DFT results

* InIr2Y in P63/mmc: SCAN density of states within about 0.2 eV of the Fermi level 0.940 states/eV per atom
* TaMoN2 in Pmma: r²SCAN density of states within about 0.2 eV of the Fermi level 0.444 states/eV per atom
* Ta5Mn3 in P4/mmm: r²SCAN density of states within about 0.2 eV of the Fermi level 0.311 states/eV per atom
* Ni3Pd3Co4 in P3m1: BEEF-vdW density of states within about 0.2 eV of the Fermi level 1.153 states/eV per atom, spin polarisation near the Fermi level -70.96 %, largest spin moment on one atom 1.849 μB
* Mo3Ti5 in P4/mmm, [001] axis strained uniaxially by -1.5%: r²SCAN density of states within about 0.2 eV of the Fermi level 1.488 states/eV per atom, energy relative to the unstrained cell 0.962 meV/atom, uniaxial stress, positive in tension -1.515 GPa
* Cu3Co2Zr3 in P-62m, [0001] axis strained uniaxially by -0.75%: GGA-PBEsol density of states within about 0.2 eV of the Fermi level 0.930 states/eV per atom, energy relative to the unstrained cell 0.088 meV/atom, uniaxial stress, positive in tension -0.444 GPa
* Fe3CoMn2 in C2/m, -1.6% biaxial strain in the (001) plane: GGA-PBEsol (remark: doubtful) density of states within about 0.2 eV of the Fermi level 1.308 states/eV per atom, spin polarisation near the Fermi level -0.47 %, largest spin moment on one atom 1.404 μB, energy relative to the unstrained cell 7.024 meV/atom, mean in-plane stress, positive in tension -6.850 GPa
* SnPt5Sb in P4/mmm, pressurized to 3 GPa: OFR2 density of states within about 0.2 eV of the Fermi level 0.416 states/eV per atom
* Bi2Te3-type In2Te3, pressurized to 2 GPa: PBEsol+D3(BJ) density of states within about 0.2 eV of the Fermi level 0.273 states/eV per atom
* MAX-phase Ti2CGe: vdW-DF-cx density of states within about 0.2 eV of the Fermi level 0.402 states/eV per atom
* Pd6GaTe in P4/mmm: r²SCAN+SOC density of states within about 0.2 eV of the Fermi level 0.514 states/eV per atom
* NbNiSi3 in Cmmm, -1.6% uniaxial strain along [001]: GGA-PBEsol density of states within about 0.2 eV of the Fermi level 0.510 states/eV per atom, energy relative to the unstrained cell 2.142 meV/atom, uniaxial stress, positive in tension -3.037 GPa
* Na2AgAuSe2 in P-6m2: r²SCAN density of states within about 0.2 eV of the Fermi level 0.032 states/eV per atom, elastic constant C11 83.12 GPa, elastic constant C12 93.01 GPa, elastic constant C13 15.72 GPa, elastic constant C33 31.21 GPa, elastic constant C44 8.78 GPa
* In3CuSb3 in Fmm2: GGA-PBEsol density of states within about 0.2 eV of the Fermi level 0.508 states/eV per atom
* AuInRb2H6 in I4/mmm: LDA density of states within about 0.2 eV of the Fermi level 0.140 states/eV per atom
* W3V in Immm: MS2 density of states within about 0.2 eV of the Fermi level 0.397 states/eV per atom, mean Fermi velocity 7.090 10⁵ m/s